First-principles data

When the reaction Ni(acac)* → Ni* + acac* on Ni(111) (acac: acetylacetonate) is calculated with harmonic transition-state theory on rev-vdW-DF2 (remark: this method missed its lab check on barriers), the log10 of the rate constant of the forward reaction in s⁻¹ at 200 °C is 4.5, the log10 of the rate constant of the forward reaction in s⁻¹ at 300 °C is 5.6, the log10 of the rate constant of the forward reaction in s⁻¹ at 400 °C is 6.5 and the common logarithm of the rate constant of the back reaction in s⁻¹ per site, at 300 °C and unit coverages is 9.9.
We ran harmonic transition-state theory on r2SCAN+rVV10//rev-vdW-DF2 on the reaction CH2CO* → CHCO* + H* on Ru(10-11) (remark: the same calculation in rev-vdW-DF2 missed its lab check on barriers) and found that its log10 of the rate constant of the forward reaction in s⁻¹ at 200 °C is 9.0, its log10 of the rate constant of the forward reaction in s⁻¹ at 300 °C is 9.8, its log10 of the rate constant of the forward reaction in s⁻¹ at 400 °C is 10.3, its common logarithm of the rate constant of the back reaction in s⁻¹ per site, at 300 °C and unit coverages is 5.2 and its log10 of the reaction probability per gas-surface collision at 300 °C is 0.0.
We ran harmonic transition-state theory on RPBE//rev-vdW-DF2 on the loss of one H atom from adsorbed CH3CH(CH3)OH to the Ir(111) surface, leaving CH3C(CH3)OH* and H* and found that its log10 of the rate constant of the forward reaction in s⁻¹ at 200 °C is 5.1, its log10 of the rate constant of the forward reaction in s⁻¹ at 300 °C is 6.6, its log10 of the rate constant of the forward reaction in s⁻¹ at 400 °C is 7.7, its common logarithm of the rate constant of the back reaction in s⁻¹ per site, at 300 °C and unit coverages is 8.7 and its log10 of the reaction probability per gas-surface collision at 300 °C is -10.8.
We ran harmonic transition-state theory on rev-vdW-DF2 on (CH3)3CNH2* → CH3C(CH2)(CH3)NH2* + H* on Rh(111) precovered with 7.9 NH/nm² (1.01 nm² cell) (remark: this method missed its lab check on clean surfaces' barriers; the layer rearranges into a higher form than its reference, and a lower one may exist; may be too fast, as any rise to the separated fragments isn't counted) and found that its log10 of the rate constant of the forward reaction in s⁻¹ at 200 °C is -4.1, its log10 of the rate constant of the forward reaction in s⁻¹ at 300 °C is -1.4, its log10 of the rate constant of the forward reaction in s⁻¹ at 400 °C is 0.5 and its log10 of the reactive uptake coefficient at 300 °C, excluding site blocking by the layer is -13.7.
We ran harmonic transition-state theory on RPBE//rev-vdW-DF2 on the loss of one H atom from adsorbed CH3CH2OH to the Mo(110) surface, leaving CH2CH2OH* and H* and found that its log10 of the rate constant of the forward reaction in s⁻¹ at 200 °C is 4.0, its log10 of the rate constant of the forward reaction in s⁻¹ at 300 °C is 5.4, its log10 of the rate constant of the forward reaction in s⁻¹ at 400 °C is 6.4, its common logarithm of the rate constant of the back reaction in s⁻¹ per site, at 300 °C and unit coverages is 3.7 and its log10 of the reaction probability per gas-surface collision at 300 °C is -10.5.